r2SCAN meta-GGA predicts that CsK2Cu3C6 (C2/m, No. 12) has an effective mass of electrons of 0.48 m_e.

GGA-PBEsol gives coesite (silicon(IV) oxide) (+0.8% biaxial strain in the (010) plane) an effective mass of electrons of 0.47 m_e. Measurements on SiO2 (amorphous) find an electron mass of 0.5 m_e (film, tunnelling effective mass, thermally grown thin oxide, Fowler-Nordheim tunnelling).

r²SCAN+D3(BJ) predicts that Sr2CaCl6 (Immm, No. 71) (remark: doubtful) has an effective mass of electrons of 0.79 m_e.

GGA-PBEsol gives KAg3CdC6N6 (P312, No. 149) (+0.5% biaxial strain in the (0001) plane) an effective mass of electrons of 0.51 m_e.

GGA-PBEsol gives NaLi3O4 (P-1) (P-1 order with 56% unlike pairs) an effective mass of electrons of 1.08 m_e.

GGA-PBEsol gives cubic trihafnium tetranitride (I-43d, No. 220) (+1.2% uniaxial strain along [111]) an effective mass of electrons of 0.36 m_e.

r2SCAN meta-GGA predicts that CsTaSb2O8 (C2/m, No. 12) has an effective mass of electrons of 0.90 m_e.

HSE06 hybrid DFT predicts that Li2CaPbCl6 (R3) (-1.5% uniaxial strain along [0001]) has an effective mass of electrons of 1.05 m_e.

GGA-PBEsol predicts that C2N2S (Cmce) (on the lattice of C2N2Se) has an effective mass of electrons of 1.57 m_e.

r²SCAN+D3(BJ) gives Bi2Si3S9 (P63/m, No. 176) an effective mass of electrons of 0.91 m_e.

PBEsol+D3 predicts that xenon (Fm-3m, No. 225) has an effective mass of electrons of 0.36 m_e.

HSE06 hybrid DFT gives YGaO3 (Pm-3m) (on the lattice of LaGaO3) an effective mass of electrons of 0.51 m_e.

r2SCAN meta-GGA predicts that GaAl4PAs4 (R3m, No. 160) has an effective mass of electrons of 0.34 m_e.

MS2 predicts that Cs2PbHgCl6 (Fm-3m, No. 225) (-3.6% uniaxial strain along [111]) (remark: doubtful) has an effective mass of electrons of 0.28 m_e.

rVV10 predicts that MgZn2Cl6 (C2/m, No. 12) (-1.5% biaxial strain in the (001) plane) has an effective mass of electrons of 0.40 m_e.

r²SCAN+rVV10 predicts that TiZrSnS6 (R3, No. 146) has an effective mass of electrons of 0.77 m_e.

rVV10 predicts that C5H13O3P (P21/c, No. 14) (at 2 GPa) has an effective mass of electrons of 0.69 m_e.

BEEF-vdW gives CdSiBr6 (R-3) an effective mass of electrons of 0.35 m_e.

DFT-LDA predicts that Ag2CdBr2I2 (P1, No. 1) has an effective mass of electrons of 0.20 m_e.

r²SCAN+D3(BJ) predicts that ordered HfS0.5Se1.5 (P3m1, No. 156) has an effective mass of electrons of 0.51 m_e.

r2SCAN meta-GGA predicts that niobium(V) chloride (P63/mmc, No. 194) (remark: doubtful) has an effective mass of electrons of 4.65 m_e.

r²SCAN+D3(BJ) gives ordered In0.625Ga0.375Se (P3m1, No. 156) an effective mass of electrons of 0.13 m_e.

TASK gives BTe (Fmm2, No. 42) (+3.38% shear strain between [010] and [100]) (remark: doubtful) an effective mass of electrons of 0.37 m_e.

r2SCAN meta-GGA gives Cd7S3Te4 (R3m) an effective mass of electrons of 0.11 m_e.

rVV10 predicts that C4H9AsO4S (Pc, No. 7) (remark: doubtful) has an effective mass of electrons of 1.70 m_e.

vdW-DF-cx gives C12H36Cl12O6S6Tc3 (P-1, No. 2) (at 3 GPa) (remark: doubtful) an effective mass of electrons of 4.81 m_e.

MS-B86bl gives In3Al2B3P8 (P222, No. 16) (+2% biaxial strain in the (010) plane) an effective mass of electrons of 0.31 m_e.

GGA-PBEsol gives InSeS (P21/c, No. 14) an effective mass of electrons of 0.42 m_e.

r2SCAN meta-GGA predicts that Rb2CsRhF6 (Fm-3m, No. 225) (remark: doubtful) has an effective mass of electrons of 1.71 m_e.

r²SCAN+D3(BJ) predicts that BNH2 (P43212, No. 96) (at 1.5 GPa) has an effective mass of electrons of 1.40 m_e.

HSE06 hybrid DFT predicts that wolframite-type gallium orthotantalate (P2/c, No. 13) (+3% biaxial strain in the (001) plane) has an effective mass of electrons of 0.86 m_e.

GLLB-SC predicts that wurtzite AlN (P63mc) (+1.12% shear strain between [11-20] and [1-100]) has an effective mass of electrons of 0.32 m_e.